Computed values

| Crystal | Theory | Remark | Interfacial work of separation [J/m²] |
|---|---|---|---|
| hexagonal Nb2AlC (0001) on a rock-salt MgO (100) substrate | r2SCAN+rVV10 | this method failed a lab check: work of separation | 0.928 |